| Formula | Space group | System | Theory | Result |
|---|---|---|---|---|
| In3TaO7 | C2221 | no spin | DFT (r2SCAN) | crystal density 7.71 g cm⁻³; crystal binding energy relative to isolated atoms 5.32 eV atom⁻¹ |
| InGaTeSe | P-6m2 | - | DFT (r2SCAN) | crystal density 5.18 g cm⁻³; formation energy ΔEcp relative to the most competing phases 25 meV per atom; crystal binding energy relative to isolated atoms 3.07 eV atom⁻¹ |
| SrCa₂O₃ | P3̄m1 | - | r2SCAN+rVV10 | crystal density 4.06 g cm⁻³; formation energy ΔEcp relative to the most competing phases 25 meV per atom; crystal binding energy relative to isolated atoms 5.66 eV atom⁻¹ |
| ZnSnSbP | Cc | - | DFT (r2SCAN) | crystal density 5.24 g cm⁻³; formation energy ΔEcp relative to the most competing phases 27 meV per atom; crystal binding energy relative to isolated atoms 2.83 eV atom⁻¹ |
| SiTeS | P2₁/c | - | r2SCAN+rVV10 | crystal density 3.56 g cm⁻³; formation energy ΔEcp relative to the most competing phases 29 meV per atom; crystal binding energy relative to isolated atoms 3.84 eV atom⁻¹ |
| In3GaO6 | Ia-3 | - | DFT (r2SCAN) | crystal density 6.91 g cm⁻³; formation energy ΔEcp relative to the most competing phases 39 meV per atom; crystal binding energy relative to isolated atoms 4.58 eV atom⁻¹ |
| Mg₆Cu₂In | Immm | - | DFT (r2SCAN) | crystal density 3.63 g cm⁻³; formation energy ΔEcp relative to the most competing phases 22 meV per atom; crystal binding energy relative to isolated atoms 2.36 eV atom⁻¹; electronic DOS g(EF) 0.31 per eV per atom |
| Pa₁₅WN₁₆ | Im3̄m | - | DFT (r2SCAN) | crystal density 13.64 g cm⁻³; formation energy ΔEcp relative to the most competing phases 100 meV per atom; crystal binding energy relative to isolated atoms 7.24 eV atom⁻¹; electronic DOS g(EF) 0.43 per eV per atom |
| CaIrO3 | Pnma | - | DFT (r2SCAN) | crystal density 8.16 g cm⁻³; formation energy ΔEcp relative to the most competing phases 39 meV per atom; crystal binding energy relative to isolated atoms 5.39 eV atom⁻¹; electronic DOS g(EF) 0.32 per eV per atom |
| CeNiRh₂B | P4mm | - | DFT (r2SCAN) | crystal density 9.71 g cm⁻³; formation energy ΔEcp relative to the most competing phases 34 meV per atom; crystal binding energy relative to isolated atoms 5.80 eV atom⁻¹; electronic DOS g(EF) 0.62 per eV per atom |
| ordered CdSn₀.₅Si₀.₅As₂ | I4̄ | - | r2SCAN+rVV10 | crystal density 5.41 g cm⁻³; formation energy ΔEcp relative to the most competing phases 2 meV per atom; crystal binding energy relative to isolated atoms 3.08 eV atom⁻¹ |
| YPd2Ga | Pnma | - | DFT (r2SCAN) | crystal density 8.47 g cm⁻³; formation energy ΔEcp relative to the most competing phases -14 meV per atom; crystal binding energy relative to isolated atoms 4.71 eV atom⁻¹; electronic DOS g(EF) 0.57 per eV per atom |